Computed values

At the r²SCAN+rVV10 level, Ba2CuZrTe5 (Cmc2_1, orthorhombic) shows a DOS(E_F) (with SOC) of 0.36 per eV per atom.